DFT results

* VHfTaC3 (P-3m1): PBEsol density of states within about 0.4 eV of the Fermi level 0.333 states/eV per atom, shear modulus (Hill average) 214.2 GPa, Young's modulus (Hill average) 518.4 GPa, elastic constant C11 570.0 GPa, elastic constant C12 149.8 GPa, elastic constant C13 174.7 GPa
* VRh2Ir (Ama2): r2SCAN density of states within about 0.2 eV of the Fermi level 0.519 states/eV per atom
* tetragonal ordered Si0.1Ge0.9 (I-4m2): r2SCAN0 calculated band gap 1.67 eV
* cubic In4SbBi3 (P-43m): AM05 calculated band gap 0.00 eV